Simulation summary

* luzonite Ga3AlAs4 (P-43m), Sn on Ga's site, an ordered alloy: r2SCAN with HSE06 band edges + a hydrogenic model with r2SCAN's band mass (remark: this method missed its lab check) (+/0) donor level above the valence band 1.66 eV, (+/0) donor level below the conduction band 0.01 eV
* hafnon (hafnium silicate), lanthanum replacing hafnium neighboring yttrium replacing hafnium, lowest-energy configuration for each charge state: DD-r2SCAN (remark: not checked against measurements) (0/-) acceptor level above the valence band 1.19 eV, ∂(ε(0/-1) − E_VBM)/∂P -8 meV/GPa, pressure coefficient of E_C − ε(0/-1) 32 meV/GPa
* hexagonal La2O3 (P-3m1), Y on La's site next to Y on La's site, in its lowest form at each charge: DD-r2SCAN (remark: its two charges lie on unlike sites or axes; not checked against measurements) (0/-) acceptor level above the valence band 5.72 eV, ∂(ε(0/-1) − E_VBM)/∂P 15 meV/GPa, pressure coefficient of E_C − ε(0/-1) -12 meV/GPa
* an adatom of Ti on free-standing monolayer TiS3: HSE06 (remark: depends on the cell's size; the same atoms are lower as another defect; such values missed their lab check) (+/0) donor level above the valence band 0.53 eV, (+/0) donor level below the conduction band 0.56 eV, defect level ε(+1/0) with respect to the vacuum level -5.23 eV
* cubic MgZn₇Se₈ (F4̄3m), sodium in an interstitial position, ordered alloy: DD-RSH-CAM + a hydrogenic model with r2SCAN's band mass (remark: a lower state may be missing; this method missed its lab check) (+/0) donor level above the valence band 3.18 eV, (+/0) donor level below the conduction band 0.02 eV
* sphalerite (zinc sulfide), tin replacing zinc, lowest-energy configuration for each charge state: r²SCAN (remark: not checked against measurements) (2+/+) double donor level above the valence band 1.05 eV, ∂(ε(+2/+1) − E_VBM)/∂P -1 meV/GPa, pressure coefficient of E_C − ε(+2/+1) 59 meV/GPa
* m-hafnium oxide, sulfur replacing oxygen neighboring a vacancy on the oxygen sublattice, 3-fold Hf-coordinated O site (mean distance 2.08 Å) and 3-fold Hf-coordinated O site (mean distance 2.08 Å), total magnetic moment 1 μB for q = -1 and 0 μB for q = -2: HSE06 (remark: it has rearranged away from the named sites; one charge is never the lowest (negative U)) (-/2-) double acceptor level above the valence band 5.37 eV, (-/2-) double acceptor level below the conduction band 0.35 eV
* HfZrO4 (Pc), La on Hf's site next to W on Hf's site, an ordered alloy, in its lowest form at each charge: HSE06 (remark: its two charges lie on unlike sites or axes; not checked against measurements) (0/-) acceptor level above the valence band 3.72 eV, ∂(ε(0/-1) − E_VBM)/∂P 13 meV/GPa, pressure coefficient of E_C − ε(0/-1) -2 meV/GPa